First-principles data

With r²SCAN+rVV10, we obtain for Ge(100)-(2×1) surface with every dimer terminated by one H per atom, loaded with 4.7 HCl/nm² (1.28 nm² supercell) (remark: a rebuilt layer, which a real surface needn't reach) a total number of ruptured back bonds in the cell of 8.
Calculations on an O atom (bonded to 2 Ga and 1 Zn; 3.16 Å from the defect) at an O vacancy holding one H (charge -1; as H on metal; the missing O was bonded to 3 Ga; nearest metals Ga at 1.6 Å, Ga at 1.7 Å, Ga at 2.1 Å, Ga at 3.2 Å and Ga at 3.6 Å) in amorphous Ga-Zn oxide (Ga:Zn = 5:1) with HSE06 on r²SCAN geometries (remark: such values missed their lab check; a learned potential made the glass; metals trap two of the electrons) yield a ¹⁷O NMR quadrupolar coupling parameter C_Q of 4.55 MHz.